First-principles data

| formula | space group | system | theory | result |
|---|---|---|---|---|
| ZrCo₃B₂ | R3̄m | - | r²SCAN | enthalpy of formation -0.5 eV atom⁻¹ |
| Na₄P₂S₇ | C2 | - | r2SCAN+rVV10 | mean atomic volume 25 Å³ per atom |
| (H₃O)HPCl₃ | P1 | - | r2SCAN+D4 | enthalpy of formation -0.7 eV atom⁻¹ |
| (POBr3)(P4O9) | Cm | - | r2SCAN+D4 | enthalpy of formation -1.7 eV atom⁻¹ |
| Sc4CuSb4 | P-43m | - | r²SCAN | enthalpy of formation -1.0 eV atom⁻¹ |
| AgScTi₂Te₆ | P3̄1m | - | r²SCAN | mean atomic volume 28 Å³ per atom |
| K₂Ni₃S₄ | Fmmm | - | HSE06 | calculated energy band gap 2.1 eV |
| Na₄LiAu₃O₄ | Pmn2₁ | - | r²SCAN | mean atomic volume 16 Å³ per atom |
| Mn₃Ru₃BAs₂ | P6̄2m | transition: Curie | PBE linear response | Weiss constant θ from linear-response J_ij 640 K; energy width of the spin-wave dispersion from a linear-response (LR) calculation 139 meV |
| RuReCl₆ | P3̄1m | - | r²SCAN | enthalpy of formation -0.8 eV atom⁻¹ |
| KMn2PS | I4mm | - | r2SCAN+rVV10 | theoretical density 3.31 g/cm3; decomposition energy (negative if stable) 9 meV atom⁻¹; atomisation energy per atom 3.85 eV atom⁻¹ |
| Rb2Pt | Fm-3m | - | HSE06 | calculated energy band gap 2.4 eV |